{"compound": "reaction CH2C(CH)O* + O* → CH2C(C)O* + OH* on the Rh(111) surface", "method": "r2SCAN+rVV10//rev-vdW-DF2", "remark": "the same calculation in rev-vdW-DF2 missed its lab check; the slab's lower magnetic state isn't used", "activation barrier from the separately adsorbed reactants [eV]": 1.39}
{"compound": "the reaction ZnCl* + H* → Zn* + HCl* on Cu(111)", "method": "optB88-vdW//rev-vdW-DF2", "remark": "the same calculation in rev-vdW-DF2 missed its lab check", "activation barrier from the separately adsorbed reactants [eV]": 1.46}
{"compound": "reaction Ru(C2H5)Cp(CO)2* + H* → RuCp(CO)2* + C2H6* on Ru(0001) precovered with 10.1 H per nm²", "system": "1.59 nm² surface supercell", "method": "rev-vdW-DF2", "remark": "this method missed its lab check on clean surfaces' barriers; the barrier may be too high, as the path starts above the reactants' lowest state; the search may have missed a lower arrangement of the layer", "activation barrier from the separately adsorbed reactants [eV]": 1.15}
{"compound": "reaction TiCpCl3* + H* → TiCpCl2* + HCl* on Si-terminated C54-TiSi2(111)", "method": "rev-vdW-DF2", "remark": "this method missed its lab check; only an estimate, as no saddle converged", "activation barrier from the separately adsorbed reactants [eV]": 0.96}
{"compound": "reaction of adsorbed Al(CH3)3Cl with adsorbed MoO2Cl to form adsorbed Al(CH3)2Cl and MoO2(CH3)Cl on Mo(110)", "method": "RPBE//rev-vdW-DF2", "remark": "a pose with a barely broken bond is lower; a lower minimum lies just before the saddle; only an estimate, as no saddle converged; further bonds break past the saddle", "activation barrier from the separately adsorbed reactants [eV]": 1.10}
{"compound": "reaction Ir(MeCp)(cod)* + O* → Ir(cod)* + cyclo[C(CH3)(O)CHCHCHCH]* on Ir(111)", "system": "cod: 1,5-cyclooctadiene", "method": "r2SCAN+rVV10//rev-vdW-DF2", "remark": "the same calculation in rev-vdW-DF2 missed its lab check; the path may rise further; only an estimate, as no saddle converged", "activation barrier from the separately adsorbed reactants [eV]": 0.44}
{"compound": "Ta(CH3)3Cl2 + Al(CH3)2Cl → Ta(CH3)3Cl + Al(CH3)2Cl2 reaction with all species adsorbed on Al-terminated Al3Ta(110)", "method": "RPBE//rev-vdW-DF2", "remark": "an adsorbed state has a lower form, perhaps behind a barrier; only an estimate, as no saddle converged; further bonds break past the saddle", "activation barrier from the separately adsorbed reactants [eV]": 1.19}
{"compound": "reaction of Al(N(CH3)2)3* with RuCl4* to form Al(N(CH3)2)3Cl* and RuCl3* on Al-terminated RuAl(100)", "method": "rev-vdW-DF2", "remark": "this method missed its lab check; the barrier may be too low, as DFT didn't follow the whole path; a lower minimum lies just before the saddle; only an estimate, as no saddle converged", "activation barrier from the separately adsorbed reactants [eV]": 0.34}
{"compound": "the reaction MoCp2* + H* → Mo(Cp)* + CpH* on Si-terminated Mo3Si(110)", "method": "optB88-vdW//rev-vdW-DF2", "remark": "the same calculation in rev-vdW-DF2 missed its lab check; the saddle is only one stage's, and another may be higher; DFT didn't follow the whole path", "activation barrier from the separately adsorbed reactants [eV]": 0.58}
{"compound": "H2O_ad + O_ad → 2 OH_ad on the mixed Co–Si termination of CoSi(100)", "method": "RPBE//rev-vdW-DF2", "remark": "a lower minimum lies just before the saddle; the top lies below the separated reactants or products", "activation barrier from the separately adsorbed reactants [eV]": -0.01}
{"compound": "reaction CH3C* + O* → CH2C* + OH* on the Ni(111) surface", "method": "optB88-vdW//rev-vdW-DF2", "remark": "the same calculation in rev-vdW-DF2 missed its lab check", "activation barrier from the separately adsorbed reactants [eV]": 1.36}
{"compound": "Mo(NH2)F5_ads + H_ads → Mo(NH2)F4_ads + HF_ads on Mo2N(001) (β phase, Mo/N-terminated)", "method": "RPBE//rev-vdW-DF2", "activation barrier from the separately adsorbed reactants [eV]": 1.44}
{"compound": "the reaction WCl5* + AlH3* → AlH3Cl* + WCl4* on W(110)", "method": "rev-vdW-DF2", "remark": "this method missed its lab check; the barrier may be far too high, as the path may not begin at the reactant's lowest pose; only an estimate, as no saddle converged", "activation barrier from the separately adsorbed reactants [eV]": 1.26}
{"compound": "the reaction Al(C2H5)3Cl* + Ti(N(CH3)2)2Cl* → Ti(N(CH3)2)2(C2H5)Cl* + Al(C2H5)2Cl* on Al-terminated Al3Ti(110)", "method": "optB88-vdW//rev-vdW-DF2", "remark": "the same calculation in rev-vdW-DF2 missed its lab check; only an estimate, as no saddle converged", "activation barrier from the separately adsorbed reactants [eV]": 1.06}
{"compound": "Rh(C2H5)Cl2* + H* → RhCl2* + C2H6* step on the (110) surface of RhAl with mixed Al/Rh termination", "method": "RPBE//rev-vdW-DF2", "activation barrier from the separately adsorbed reactants [eV]": 0.81}
{"compound": "*AlH3 + *NiCl2 → *AlH3Cl + *NiCl on the mixed Al/Ni-terminated NiAl(110) surface", "method": "rev-vdW-DF2", "remark": "this method missed its lab check; the saddle has no imaginary mode on a rigid slab; close to its periodic image, so may depend on the cell's size; the saddle is only one stage's, and another may be higher; DFT didn't follow the whole path", "activation barrier from the separately adsorbed reactants [eV]": 0.14}
{"compound": "step in which adsorbed Al(CH3)2 and adsorbed CuI react to give adsorbed Al(CH3)2I and adsorbed Cu on Al-terminated θ-CuAl2(001)", "method": "r2SCAN+rVV10//rev-vdW-DF2", "remark": "the same calculation in rev-vdW-DF2 missed its lab check", "activation barrier from the separately adsorbed reactants [eV]": 0.77}
{"compound": "NH3* + I* → NH2* + HI* step on the (100) surface of HfN with mixed Hf/N termination", "method": "optB88-vdW//rev-vdW-DF2", "remark": "the same calculation in rev-vdW-DF2 missed its lab check; the program warned about an electronic state; a lower path, on which other bonds change too, may exist; freeing the products takes more than this barrier; a lower minimum lies just before the saddle; probably too high; only an estimate, as no saddle converged; a reactant or product has no intact minimum", "activation barrier from the separately adsorbed reactants [eV]": 2.01}
{"compound": "elementary step MoO2Cl2* + SiI3* → MoO2Cl* + SiClI3* on Si-terminated tetragonal MoSi2(112)", "method": "r2SCAN+rVV10//rev-vdW-DF2", "remark": "the same calculation in rev-vdW-DF2 missed its lab check; close to its periodic image, so may depend on the cell's size; only an estimate, as no saddle converged", "activation barrier from the separately adsorbed reactants [eV]": 1.19}
{"compound": "reaction CHCHCHCHC* + O* → CHCHCCHC* + OH* on the Co(0001) surface", "method": "r2SCAN+rVV10//rev-vdW-DF2", "remark": "the same calculation in rev-vdW-DF2 missed its lab check; its magnetic state may differ from rev-vdW-DF2's", "activation barrier from the separately adsorbed reactants [eV]": 1.19}
{"compound": "surface reaction TiCl4* + AlCl3* → AlCl4* + TiCl3* on the Al-terminated γ-TiAl(110) surface", "method": "RPBE//rev-vdW-DF2", "remark": "close to its periodic image, so may depend on the cell's size", "activation barrier from the separately adsorbed reactants [eV]": 1.17}
{"compound": "IrF6(a) + SiCl3(a) → IrF5(a) + SiCl3F(a) step at the silicon-terminated (011) plane of IrSi (indexed with b < a < c)", "method": "rev-vdW-DF2", "remark": "this method missed its lab check; only an estimate, as no saddle converged; further bonds break past the saddle", "activation barrier from the separately adsorbed reactants [eV]": 0.21}